Computed values

According to ωB97X-D3(BJ), the reactant complex of the gas-phase protolysis Cu(acac)2 + H2O2 → Cu(acac)(OOH) + Hacac (doublet; Hacac: acetylacetone (enol), acac: acetylacetonate) has a H-O distance (bond that the reaction forms) of 1.94 Å and a H-O Mayer bond order (bond that the reaction forms) of 0.04.
At the ωB97X-D3(BJ) level, the product complex of the gas-phase protolysis Al(CH3CH(CH3)O)(CH3)2 + HBr → Al(CH3)2Br + CH3CH(CH3)OH (S = 0) shows a H-O distance (bond that the reaction forms) of 0.97 Å and a H-O Mayer bond order (bond that the reaction forms) of 0.93.